First-principles data

Crystal; System; Functional; Remark; Log10 of the net rate per site in s⁻¹, ignoring competing reactions (250 °C); Log10 of the net rate per site in s⁻¹, ignoring competing reactions (400 °C); Log10 of the net rate per site in s⁻¹, ignoring competing reactions (550 °C)
amorphous SiO2 with 4.1 OH per nm²; "reaction MoOF4 → MoOF3* + F* at a full inhibitor layer of (dimethylamino)trimethylsilane (bound by SiMe3(NMe2) + H* → SiC3H9* + C2H7N; 2.8 per nm²), less one molecule per cell,, 1.45 nm² cell, gas at 10 Pa"; transition-state theory on r2SCAN+rVV10; "not checked against measurements; an unconfirmed saddle; one patch of a glass that a learned potential made; the product can fall back, so it assumes a further step that takes 1 s; the slab has a lower form; with estimated vibrations"; -6.0; -7.8; -8.9